At the rev-vdW-DF2 level, hexagonal WTe₂ (P6̄m2) (-1.5% biaxial strain in the (0001) plane, other dimensions held) shows an electron band mass of 0.42 m0.